| compound | case | theory | remark | a-axis large-signal dielectric constant κ for a ±1 MV/cm field swing | Pa(1 MV/cm) − Pa(0) [μC/cm²] | a-axis stored energy density U at 1 MV/cm [J/cm³] |
|---|---|---|---|---|---|---|
| Ruddlesden-Popper Sr2TiO4 with 1 Pb for Sr in 4 formula units | stress-free, space group Cm, the ideal Ruddlesden-Popper cell's axes a ≤ b, single domain at 0 K and fixed strain | LDA | the same calculation in r2SCAN+rVV10 missed its lab check; the cell is polar, so this may be a frozen ferroelectric's response | 76.8 | 6.71 | 3.30 |